Simulation summary

the study of doping limits (r²SCAN, against HSE06's band edges) run on BaHfN2 (P4/nmm) finished: Fermi-level limit for hole doping, measured upward from the top of the valence band = 0.33 eV, n-type pinning energy below the CBM = -0.84 eV
r²SCAN+rVV10 run on CaCrO4 (I41/amd) finished: E_form = -2.57 eV/atom [observed: formation enthalpy = -1379 kJ/mol (tetragonal)]
r²SCAN+rVV10 run on zinc-blende CdTe (F-43m) finished: theoretical lowest direct bandgap = 1.18 eV [observed: band gap = 1.49 eV (300 K)]
r²SCAN run on (110)-oriented Sc3CuO surface (Cmcm) finished: electron work function = 3.07 eV